Task: estimate the ωB97X-D3(BJ) result for the gas-phase ligand-exchange reaction PtCl2(CO)2 + Ga(CH3)3 → Pt(CH3)Cl(CO)2 + Ga(CH3)2Cl.
Answer: distance between the Pt and Cl atoms of the reacting bond in the first reactant 2.28 Å, BO_Mayer(Pt–Cl) of the reacting bond in reactant 1 0.81, Hirshfeld partial charge on the Pt atom of the first reactant 0.33 e, R_Ga–C (reacting bond in reactant 2) 1.97 Å, Mayer bond order in reactant 2 of the Ga–C bond involved in the reaction 1.03 and net atomic charge of Ga in the second reactant from Hirshfeld analysis 0.52 e